{"formula": "La₂AgSn₂", "case": "(100) film, ≈8-Å-thick layer with the outermost La substituted by Y, indices in the ordered crystal's lattice basis", "xc": "LDA", "work function φ [eV]": 3.47}
{"formula": "WPt₅Cu₄(101) surface", "sg": "P4/mmm", "case": "10.9 Å thick", "xc": "HSE", "work function φ [eV]": 4.99}
{"formula": "Nb3Ir4Zn", "sg": "P4/mmm", "case": "(110) surface, 10.1 Å film", "xc": "HSE12", "work function φ [eV]": 4.51}
{"formula": "ScRu4Sn6", "sg": "I-42m", "case": "(001) surface, 9.8 Å film", "xc": "HSE", "work function φ [eV]": 4.80}
{"formula": "full-Heusler CrCo₂Ge(110) surface", "case": "4.0 Å thick", "xc": "BEEF-vdW", "work function φ [eV]": 4.68}
{"formula": "Ba2In3Bi2", "case": "(100) film, about 12 Å thick (on the ordered crystal's own axes), with As for the outermost Bi", "xc": "BEEF-vdW", "work function φ [eV]": 3.43}
{"formula": "BaCo₂Si₂", "case": "(101) film, ≈11-Å-thick layer with the outermost Si substituted by Ge, indices in the ordered crystal's lattice basis", "xc": "r²SCAN", "remark": "doubtful", "work function φ [eV]": 4.39}
{"formula": "MgY₄In₃(100) surface", "sg": "I4/mmm", "case": "10.5 Å thick", "xc": "GGA-PBEsol", "work function φ [eV]": 3.69}
{"formula": "ZrTaSi", "sg": "I4/mmm", "case": "(001) surface, 21.9 Å film", "xc": "r²SCAN", "work function φ [eV]": 3.04}
{"formula": "SnAsTe₃", "sg": "R3m", "case": "sheet, N = 2 layers", "xc": "vdW-DF2", "work function φ [eV]": 5.19}
{"formula": "RuPtP", "case": "(110) film, approximately 8 Å thick, with Ir on the outermost Pt sites", "xc": "GGA-PBEsol", "work function φ [eV]": 4.98}
{"formula": "Ba₃Pd₃Cu", "case": "(001) film, ≈15-Å-thick layer with the outermost Pd substituted by Pt, indices in the ordered crystal's lattice basis", "xc": "vdW-DF-cx", "work function φ [eV]": 1.61}